First-principles data

Al3Sc [Pm-3m], interstitial C next to a vacancy of Al
functional: DFT-PBEsol
remark: not checked against measurements
defect formation energy relative to the lowest-energy C site at the Al-rich limit where a native defect becomes spontaneous: 1.66 eV
defect formation energy relative to the lowest-energy C site at the Sc-rich limit where a native defect becomes spontaneous: 0.81 eV
ΔEf relative to the most stable C site (midpoint chemical potentials): 1.24 eV